First-principles data

Task: estimate the RPBE result for the (001) surface plane of SmCo2Si2 [I4/mmm].
Answer: DFT (RPBE) adsorption energy for H* -0.15 eV, DFT (RPBE) adsorption energy for N* -1.08 eV and RPBE adsorption energy of H relative to that of N 0.93 eV

Q: What does RPBE give for the (0001) surface plane of Ti3Ta2Ag2C3 [R3m]?
A: The DFT (RPBE) adsorption energy for H* is 0.44 eV, the DFT-RPBE CH3 adsorption energy is 1.44 eV and the ΔE_H* − ΔE_CH3* from RPBE is -1.00 eV.

Task: estimate the RPBE result for the (105) surface plane of La2Pt2InPbGe2 [Immm].
Answer: DFT (RPBE) adsorption energy for H* -0.08 eV, DFT-RPBE CH3 adsorption energy 0.71 eV and ΔE_H* − ΔE_CH3* from RPBE -0.79 eV

Q: What does RPBE give for the (100) surface plane of Pd2GaAl [P2_1]?
A: The DFT (RPBE) adsorption energy for H* is 0.35 eV, the DFT-RPBE CO adsorption energy is -0.65 eV and the ΔE_H* − ΔE_CO* from RPBE is 1.00 eV.